First-principles data

Br3RbV (P63/mmc, no. 194) / OFR2 (remark: doubtful: it includes the strain energy of another functional's geometry) / formation energy per atom: -1.5 eV per atom
GdGe2Pt2 (P4/nmm, no. 129) / MS-B86bl (remark: doubtful: it includes the strain energy of another functional's geometry) / formation energy per atom: -1.0 eV per atom